* Sr2RuGa intermetallic (No. 160), (0001)-plane biaxial strain: +0.75%: r²SCAN+rVV10 density of states N(E) averaged over approximately E_F ± 0.2 eV 0.795 states/eV per atom, Fermi velocity averaged over the Fermi surface 3.853 10⁵ m/s, energy difference ΔE with respect to the unstrained lattice 1.292 meV/atom, avg. in-plane stress (+ = tension) 0.833 GPa
* HfZrNi4Cu6 intermetallic (No. 71): HSE06 density of states N(E) averaged over approximately E_F ± 0.4 eV 0.410 states/eV per atom, alloy formation enthalpy from the P6/mmm parent compounds ZrNi2Cu3 and HfNi2Cu3 0.108 meV/atom